At the DD-PBE0 on HSE06 geometries level, the Sc_Hf–Sc_Hf pair in monoclinic hafnium oxide (charge -1, spin 1/2, about C1 symmetry, nucleus: Sc with 7 O at 2.06 to 2.33 Å, part of the defect, 2.17 Å from the atom with the most spin) (remark: not checked against measurements; this charge is never the stable one) shows a ⁴⁵Sc quadrupolar coupling constant CQ of -11.2 MHz.